First-principles data

r2SCAN + SOC run on C4H9NaO7 (P-1, triclinic), mobile holes (h⁺) (remark: The holes are so heavy that they may hop rather than move in bands, which the calculation assumes) finished: highest power factor over relaxation time (600 K) = 1.8 ×10¹⁰ W/(m K² s), highest power factor over relaxation time (900 K) = 2.4 ×10¹⁰ W/(m K² s)